compound, space group, case, functional, remark, result
orthorhombic HfAgGa, "Amm2, #38", -, MS-B86bl, -, E_f -0.33 eV/atom
MnAl, Pm-3m, -, PBEsol, -, net spin moment 0.92 μB per atom
monoclinic Ag2ZnSiO4, "Pc, #7", uniaxial strain ∥ [001]: +1%, PBEsol, -, lowest zone-center optical phonon frequency (negative if imaginary) 41.08 cm⁻¹
Al3P2As, I-4m2, +2% biaxial strain in the (001) plane, r2SCAN, -, strain component in the direction normal to (001) -1.985 %
Mg4ZrSnO8, P2/m, -, PBEsol, -, polycrystalline transverse sound velocity 4.191 km/s; Debye temperature (elastic) 618.2 K
trigonal HfTa5C6, "P-3m1, #164", -, vdW-DF-cx, -, DOS near EF (about ±0.4 eV) 0.297 states/eV per atom
rhombohedral ScGaF6, "R-3, #148", -, PBEsol, -, isotropic shear modulus μ (Hill approximation) 29.55 GPa; aggregate Young's modulus Y (VRH) 54.94 GPa; elastic tensor component C11 52.83 GPa; elastic tensor component C12 -28.27 GPa; elastic tensor component C13 12.25 GPa
orthorhombic ordered Si0.25Ge0.75, "Cmcm, #63", -, r2SCAN, -, "density 4.631 g/cm^3; mean nearest-neighbour distance 2.402 Å; lattice parameter a 7.932 Å; b lattice parameter 11.22 Å; c 3.966 Å; ⟨dNN⟩ (Si site, 4-fold coordination) 2.405 Å"
L21 YCu2In, -, -, HSE12s, -, lowest zone-center optical phonon frequency (negative if imaginary) 108.5 cm⁻¹
tetragonal Ca3AlN3, "P4/mmm, #123", uniaxial strain ∥ [001]: +1%, HSE06, -, mean atomic volume 16.4 A^3/atom
triclinic CdAlGaSe3Te, "P1, #1", -, DD-RSH-CAM, -, calculated electronic band gap 2.87 eV
rhombohedral Y2In2S, "R-3m, #166", "biaxial ε∥ = +2%, (0001) plane", PET-MAD-S 1.6 (machine-learned potential), -, lowest zone-center optical phonon frequency (negative if imaginary) 37.22 cm⁻¹
HfPtS2Se2, Cm, -, HSE03, "doubtful: the cells may differ in a second way, such as a distortion that only some of them made, so their differences needn't come from the stated change", calculated smallest direct gap 1.567 eV
tetragonal ordered In0.5Al0.5Te, "I4/mcm, #140", -, SG4, without LO-TO splitting, maximum zone-center phonon frequency (no LO-TO splitting) 327 cm⁻¹
hexagonal MgPdGa, "P-6m2, #187", -, WC, -, E_f -0.58 eV/atom
hexagonal FeGa2Si, "P63/mmc, #194", "biaxial ε∥ = -3.6%, (0001) plane", r2SCAN, -, mean atomic volume 12.8 A^3/atom